First-principles data

Formula; Space group; System; Method; Remark; Result
AlAs4In5P2; P3m1; Ti on the In site (Ti_In) (site 2 of 5), 5% Ti doping; r²SCAN+D3(BJ); -; "total magnetic moment per cell 1 Bohr magnetons; maximum local spin moment 0.807 Bohr magnetons"
Au3SnBi3 intermetallic; -; thin (10-11)-oriented layer, ~14 Å thick, indexed on the ordered crystal's axes, outermost Bi replaced by Pb; HSEsol; -; electronic DOS in a window of about ±0.2 eV centered on the Fermi energy 0.341 states/eV per atom
molybdenum cobalt phosphide MoCoP; Pnma; (100) surface, 11.5-Å-thick slab; HSE06; -; workfunction 4.97 eV
Co3IrIn8; P422; -; GGA-PBEsol; -; atomic volume 18.6 Å³/atom
HfTiRu intermetallic; Cmcm; -; GGA-PBEsol; -; ΔHf -0.46 eV atom⁻¹
lanthanum nickel copper silicide LaNiCuSi2; I-4m2; (100) surface, 4.1-Å-thick slab; r²SCAN; -; γ_surf 1.49 J m-2
Mg2Co3CuO8; R3m; neutral Cu-on-Mg antisite (4-fold site), 28-atom cell; MS0; -; "total magnetic moment per cell 5 Bohr magnetons; maximum local spin moment 0.765 Bohr magnetons"
CaCo5Zn7 intermetallic; C2; neutral Zn vacancy (V_Zn) (next to 1 Ca, 6 Co and 7 Zn), 26-atom cell, μi = μi(pure element); PET-OMat-S (machine-learned potential); -; formation energy E_f 1.40 eV
rubidium manganese chloride Rb2MnCl6; Fm-3m; -; HISS; -; "calculated maximum bandgap in the neighbourhood of the Fermi energy 2.343 eV; calculated energy gap between occupied and unoccupied states 2.343 eV; maximum local spin moment 3.363 Bohr magnetons"
HfTiZr2S8; C2; -; HSE06+D3; -; "threshold energy for strong absorption (10 per micrometer) 2.262 eV; reflectance at 589 nm 31.75 %; RI at 589 nm 3.578; k (589 nm) 0.116; RI at 193 nm 2.494; k (193 nm) 1.527"
hexagonal Gd2O3; P-3m1; Sc substituting for Gd, 1 in 12; HSE06; doubtful: it includes the strain energy of another functional's geometry; substitution energy E_sub 0.04 eV
LaYNiCu; Amm2; (110) surface, 8.5 Å film; r²SCAN+rVV10; -; γ_surf 1.10 J m-2
silver tin selenide Ag4Sn3Se8; R-3m; neutral antisite Se on the Sn sublattice (Se_Sn), 30-atom cell, μi = μi(pure element); LDA; doubtful: it includes the strain energy of another functional's geometry; formation energy E_f 1.68 eV
molybdenum boride Mo3B4; Immm; -; rev-vdW-DF2; -; electronic DOS in a window of about ±0.4 eV centered on the Fermi energy 0.415 states/eV per atom
Sc2Ru4GaAl intermetallic; P4/mmm; -; HSE06; -; electronic DOS in a window of about ±0.4 eV centered on the Fermi energy 0.722 states/eV per atom
Mg5Rh4Bi intermetallic; P4/mmm; Fe on the Rh site (Fe_Rh) (14-fold site), substituted fraction x = 1/16; r²SCAN; -; substitution energy E_sub 0.98 eV
La2ZnGe; Fm-3m; Ca substituting for La, 1 in 16; AM05; doubtful: it includes the strain energy of another functional's geometry; substitution energy E_sub 0.15 eV
rubidium potassium lithium selenide RbKLi2Se2; P4mm; As on the Se site (As_Se) (site 2 of 2), substituted fraction x = 1/8; HSE12; -; "total magnetic moment per cell 1 Bohr magnetons; maximum local spin moment 0.458 Bohr magnetons"
Fe2Pt2Ni5 intermetallic; -; thin (100)-oriented layer, ~12 Å thick, indexed on the ordered crystal's axes, outermost Ni replaced by Co; HSE06; -; magnetic moment per atom 1.50 μ_B/atom
ClEuO3Ti (110); C2/m; 10.7-Å-thick slab; HSE06; doubtful; electron affinity (EA) 4.93 eV
MgZrSb; I4/mmm; (001) surface, 22.1 Å film; HSE06; -; electronic DOS in a window of about ±0.2 eV centered on the Fermi energy 0.452 states/eV per atom
Sc2Co3Al intermetallic; R-3m; -; r²SCAN; -; electronic DOS in a window of about ±0.4 eV centered on the Fermi energy 1.169 states/eV per atom
MgYCu2 intermetallic; Fm-3m; (110) surface, 9.3-Å-thick slab; r²SCAN+D3(BJ)+SOC; -; workfunction 3.12 eV
HOSeY; P2_1/m; -; r²SCAN+D3(BJ); -; ΔHf -2.22 eV atom⁻¹